{"formula": "bare AlN(10-10)", "case": "ordered monolayer of the phosphonic acid C6H7O3P (R-PO(OH)2 → RPO3H* + H*, R = phenyl, H* on a surface anion), 2.59 molecules per nm², 2 per cell", "xc": "BEEF-vdW on rev-vdW-DF2 geometries", "remark": "this kind of calculation missed its lab check; such changes were mostly too negative; protons moved, so the layer isn't quite the equation's product", "surface-dipole contribution to the work function change on coating (vacuum-level step, no band bending) [eV]": 0.74}
{"formula": "additional C atom in a-W₃₆Si₁₄N₅₀", "case": "one supercell, rate-limiting saddle of the lowest-barrier percolating path, N at 1.29 Å and W at 2.18 and 2.28 Å nearby, without ZPE", "xc": "PBEsol on rescaled r2SCAN geometries", "remark": "not checked against measurements; the glass itself settled at a site, which makes this unsure; the glass itself settled at a saddle, which makes this unsure; a most stable site has a host atom moved to another place, and a lower one may have been missed; for H in metallic glasses such barriers are mostly above the measured ones; a learned potential made the glass", "E_a for diffusion [eV]": 2.91}
{"formula": "gas-phase dissociative ionization e⁻ + ScCl3(NCMe) → ScCl2(NCMe) + Cl⁺ + 2 e⁻", "case": "NCMe: acetonitrile", "xc": "CCSD(T)//ωB97X-D3(BJ)", "remark": "not checked against measurements", "minimum energy thermochemically required for the reaction at 0 K [eV]": 18.06}
{"formula": "polar orthorhombic (Pca21) HfO2 with Ti on 12.5% of the cation sites", "case": "(111) film at -2% biaxial strain, one quasi-random Hf28Ti4O64 cell, uniform polarization reversal through the tetragonal structure", "xc": "r2SCAN+rVV10", "remark": "not checked against measurements; the tetragonal structure is distorted", "energy barrier to polarisation reversal, ΔE_b [meV per formula unit]": 55.7, "energy of the switched state relative to the initial state, with the dopant sites unchanged [meV per formula unit]": -2.4, "c-axis spontaneous polarization, half the polarization change on switching [μC/cm²]": 59.7, "out-of-plane P_s [μC/cm²]": 35.6}